Calculated properties

Q: What does DFT-PBEsol give for a V_O^{0} center (site 6 of 8) in HfSn2GeO8 (space group Cm) (relative to the pure elements, supercell of 36 atoms)?
A: The formation energy is 5.0 eV.

Task: estimate the PBEsol0 result for CoIn2O4 (space group Fd-3m).
Answer: computed gap between filled and empty levels 2.710 eV and largest spin moment on one atom 2.651 μB

Q: What does DFT (r2SCAN) give for a (0 1 0) slab of barium indium lead phosphide Ba2InPbP (space group P2_1/m) (d_slab = 7.1 Å)?
A: The mean distance to the nearest neighbour is 2.846 Å, the distance between the film's outermost nuclei is 5.572 Å and the shortest distance between two atoms is 2.489 Å.

Task: estimate the DFT-PBEsol result for a (11-20) slab of lanthanum copper silicide La2CuSi (space group R3m) (d_slab = 8.4 Å).
Answer: surface energy 1.1 J/m²

Q: What does DFT (r2SCAN) give for a Pb_Ir center in tantalum iridium silicide TaIrSi (space group Pnma) (substituted fraction x = 1/8)?
A: The density of states within about 0.4 eV of the Fermi level is 0.401 states/eV per atom.

Task: estimate the DFT (r2SCAN) result for Pd substituting for Cu in Pt3AgCu2Al2 (space group Pmmm) (1 in 8).
Answer: lattice constant a 3.913 Å, lattice constant b 4.011 Å, lattice constant c 7.217 Å, mean distance from the doped site to its 12 nearest neighbours 2.743 Å and change in volume per atom 0.758 %

Q: What does DFT-PBEsol give for a Si_Al center in Heusler TiNi2Al (substituted fraction x = 1/8)?
A: The substitution energy is -0.2 eV.

Q: What does vdW-DF3-opt1 give for PdB23Si8 (space group Cm)?
A: The computed widest gap near the Fermi level is 0.306 eV and the computed gap between filled and empty levels is 0.000 eV.

Q: What does DFT-PBEsol give for the (100) surface of RbAgO2 (space group C2/c) (6.5 Å film)?
A: The electron affinity is 1.8 eV.

Q: What does TM give for Ag substituting for Ni in Hf2NiAsP (space group P63/mmc) (1 in 6)?
A: The density of states within about 0.4 eV of the Fermi level is 0.294 states/eV per atom.

Task: estimate the DFT (r2SCAN) result for vanadium (0 0 1) (space group Pm-3n) (d_slab = 11.2 Å).
Answer: density of states within about 0.2 eV of the Fermi level 1.355 states/eV per atom

Task: estimate the r2SCAN+SOC result for a neutral Sr vacancy (next to 4 Pd, 6 Sr and 3 Zn) in Sr4PdZn3 (space group Pmm2) (32-atom cell, from the pure elements) (remark: doubtful: it includes the strain energy of another functional's geometry).
Answer: formation energy 1.8 eV

Q: What does r2SCAN+D3(BJ) give for double perovskite Ca2AlNbO6 (0 1 0) (d_slab = 8.1 Å)?
A: The ionization energy is 6.1 eV.

Task: estimate the DFT (LDA) result for a sheet of ZrS2Br2 (space group C2/m) (N = 2 layers).
Answer: electron affinity 4.7 eV

Task: estimate the GW (G0W0 from r2SCAN) result for the (100) surface of Al2S3 (space group C2/m) (22.3 Å film).
Answer: computed band gap 3.3 eV
As measured, bulk Al2S3 (P61) has a band gap of 4.1 eV.

Q: What does DFT (r2SCAN) give for a sheet of silver chromium thiophosphate (space group P2/c) (layer number N = 1) (remark: not the ground state; doubtful)?
A: The hole mass (harmonic mean over directions) is 1.249 m_e.

Task: estimate the rev-vdW-DF2 result for a Cr_Al center (next to 6 Al and 8 Ru) in Ru2Al3 intermetallic (space group I4/mmm) (substituted fraction x = 1/15).
Answer: density of states within about 0.4 eV of the Fermi level 0.431 states/eV per atom, spin polarisation near the Fermi level 21.99 %, net spin moment of the cell 1.805 μB and largest spin moment on one atom 1.811 μB

Task: estimate the r2SCAN+rVV10 result for a sheet of GeTiSe3 (space group R-3) (1 layer).
Answer: magnetic moment 0.1 μB per atom

Q: What does r2SCAN50 give for Sr3CaO4 (space group Pm-3m)?
A: The computed widest gap near the Fermi level is 8.102 eV and the computed gap between filled and empty levels is 8.102 eV.

Task: estimate the hybrid DFT (HSE06) result for a Ta_Cu center in Cu3Sn intermetallic (space group P6_3/mmc) (substituted fraction x = 1/18) (remark: doubtful).
Answer: substitution energy 1.5 eV

Q: What does r2SCAN+SOC give for a (1 1 0) slab of Zr4Zn3Al intermetallic (space group P4/mmm) (d_slab = 4.3 Å)?
A: The density of states within about 0.2 eV of the Fermi level is 1.183 states/eV per atom.

Q: What does MACE-MPA-0 (machine-learned potential) give for a Ti_Ga^{0} center in titanium gallium carbide Ti3GaC (space group Cmmm) (relative to the pure elements, supercell of 30 atoms)?
A: The formation energy is 1.0 eV.

Task: estimate the DFT (r2SCAN) result for a La_In center in bcc indium (substituted fraction x = 1/32) (remark: doubtful).
Answer: substitution energy -2.2 eV

Q: What does DFT (LDA) give for an As_Te center in cesium manganese telluride Cs2Mn3Te4 (space group Ibam) (substituted fraction x = 1/16) (remark: not the ground state; doubtful: the moment doesn't fit the electron count, so bands are partly filled on this k-mesh)?
A: The computed gap between filled and empty levels is 0.000 eV.